Simulation summary

[PBE0-D3(BJ)//ωB97X-D3(BJ)] gas-phase dissociative ionization e⁻ + GeMe3(NiPr2) → GeMe2(NiPr2) + CH3⁺ + 2 e⁻ (remark: not checked against measurements): thermochemical threshold at 0 K = 13.15 eV
[CCSD(T)//ωB97X-D3(BJ)] gas-phase dissociative ionization e⁻ + TeMe(OtBu) → Te(OtBu) + CH3⁺ + 2 e⁻ (remark: not checked against measurements): thermochemical threshold at 0 K = 12.03 eV
[ωB97M-V//ωB97X-D3(BJ)] gas-phase dissociative ionization e⁻ + V(NtBu)Cl3 → V(NtBu)Cl2⁺ + Cl + 2 e⁻ (remark: not checked against measurements): thermochemical threshold at 0 K = 11.98 eV
[PBE0-D3(BJ)//ωB97X-D3(BJ)] the gas-phase dissociative electron attachment e⁻ + Cr(C2Me2)(CO)4 → Cr(C2Me2)(CO)3⁻ + CO, C2Me2: 2-butyne (remark: not checked against measurements; the double hybrid and the other functionals disagree): thermochemical threshold at 0 K = 0.02 eV
[PBE0-D3(BJ)//ωB97X-D3(BJ)] gas-phase dissociative electron attachment e⁻ + La(NEtMe)2(OH) → La(NEtMe)2⁻ + OH (remark: not checked against measurements): thermochemical threshold at 0 K = 4.54 eV
[PBE0-D3(BJ)//ωB97X-D3(BJ)] gas-phase dissociative electron attachment e⁻ + Nb(tBu)F4 → NbF4⁻ + tBu (remark: not checked against measurements): thermochemical threshold at 0 K = 0.52 eV
[CCSD(T)//ωB97X-D3(BJ)] gas-phase dissociative ionization e⁻ + Zr(NH2)(NMe2) → Zr(NH2) + NMe2⁺ (rearranged) + 2 e⁻ (remark: not checked against measurements; a ground state's spin is unsure): thermochemical threshold at 0 K = 9.53 eV
[ωB97M-V//ωB97X-D3(BJ)] gas-phase dissociative ionization e⁻ + Te(NH2)(OtBu) → Te(OtBu) + NH2⁺ + 2 e⁻ (remark: not checked against measurements): thermochemical threshold at 0 K = 13.50 eV
[B2GP-PLYP-D3(BJ)//ωB97X-D3(BJ)] dissociative electron attachment to gas-phase MgH(NiPr2) producing MgH⁻ and NiPr2 (remark: not checked against measurements): thermochemical threshold at 0 K = 2.42 eV
[B2GP-PLYP-D3(BJ)//ωB97X-D3(BJ)] dissociative electron attachment to gas-phase MoF5(NiPr2) producing MoF5⁻ and NiPr2 (remark: not checked against measurements): thermochemical threshold at 0 K = -0.86 eV
[PBE0-D3(BJ)//ωB97X-D3(BJ)] gas-phase ion-pair formation e⁻ + ScH(OiPr)2 → ScH(OiPr)⁺ + OiPr⁻ + e⁻ (remark: not checked against measurements): thermochemical threshold at 0 K = 9.26 eV
[B2GP-PLYP-D3(BJ)//ωB97X-D3(BJ)] gas-phase ion-pair formation e⁻ + GeF(hmds) → Ge(hmds)⁺ + F⁻ + e⁻, hmds: bis(trimethylsilyl)amido (remark: not checked against measurements): thermochemical threshold at 0 K = 7.81 eV
[PBE0-D3(BJ)//ωB97X-D3(BJ)] gas-phase dissociative ionization e⁻ + Ti(OMe)4(OMe2) → Ti(OMe)4⁺ + Me2O + 2 e⁻ (remark: not checked against measurements): thermochemical threshold at 0 K = 8.98 eV
[r2SCAN-D4//ωB97X-D3(BJ)] gas-phase dissociative electron attachment e⁻ + NbF5(OMe2) → NbF5⁻ + Me2O (remark: not checked against measurements): thermochemical threshold at 0 K = -0.58 eV
[ωB97M-V//ωB97X-D3(BJ)] gas-phase dissociative electron attachment e⁻ + MoCl2(NCMe) → MoCl(NCMe)⁻ (rearranged) + Cl, NCMe: acetonitrile (remark: not checked against measurements): thermochemical threshold at 0 K = 2.70 eV
[B2GP-PLYP-D3(BJ)//ωB97X-D3(BJ)] gas-phase dissociative ionization e⁻ + Te(NMe2)2 → Te(NMe2) + NMe2⁺ (rearranged) + 2 e⁻ (remark: not checked against measurements): thermochemical threshold at 0 K = 7.48 eV